First-principles data

* CdPdGd (P$\bar{6}$2m), yttrium dopant on a gadolinium site, 16.7% Y-doped: PBEsol+U N(E) within ~0.4 eV of E$_{F}$ 0.657 states/eV per atom, electron spin polarization in an energy window around E$_{F}$ 8.08 %, total magnetic moment per cell 37.07 μ_B, largest local spin magnetic moment μ$_{spin}$ 6.970 μ_B
* BiCoLa$_{3}$ (R$\bar{3}$m), indium dopant on a bismuth site, 1 out of 7: vdW-DF3-opt1 N(E) within ~0.4 eV of E$_{F}$ 0.894 states/eV per atom
* Bi$_{3}$Ba (C2/m): GAM N(E) within ~0.4 eV of E$_{F}$ 0.362 states/eV per atom
* Pt$_{3}$RuSr$_{2}$Ge$_{4}$ (P$\bar{4}$m2), neutral platinum vacancy (5-fold site), 30-atom simulation cell: HSE12 N(E) within ~0.4 eV of E$_{F}$ 0.285 states/eV per atom
* Sc$_{4}$Si$_{3}$ (I$\bar{4}$3d): TM N(E) within ~0.4 eV of E$_{F}$ 0.501 states/eV per atom
* Mo (Im$\bar{3}$m), substitutional strontium impurity, 1.85% Sr-doped: HISS N(E) within ~0.4 eV of E$_{F}$ 0.433 states/eV per atom
* Zr$_{3}$MgN (Cmcm), molybdenum dopant on a zirconium site (15-fold site), 1 out of 18: HISS N(E) within ~0.4 eV of E$_{F}$ 0.416 states/eV per atom
* SnNiSc (F$\bar{4}$3m), platinum dopant on a nickel site, 1 out of 8: DFT (PBEsol) N(E) within ~0.4 eV of E$_{F}$ 0.908 states/eV per atom
* GaPdU (P31m): DFT-LDA N(E) within ~0.4 eV of E$_{F}$ 1.990 states/eV per atom, electron spin polarization in an energy window around E$_{F}$ 64.39 %, largest local spin magnetic moment μ$_{spin}$ 1.762 μ_B
* RhV$_{3}$Ta$_{2}$ (P6$_{3}$/mmc): optB88-vdW N(E) within ~0.4 eV of E$_{F}$ 1.016 states/eV per atom
* Sc$_{4}$CS$_{3}$ (I4/mmm): DFT (PBEsol) N(E) within ~0.4 eV of E$_{F}$ 0.337 states/eV per atom
* NbIrCu4 (F-43m), Pd substituting for Cu, 1 in 16: HSE06 hybrid DFT N(E) within ~0.4 eV of E$_{F}$ 0.276 states/eV per atom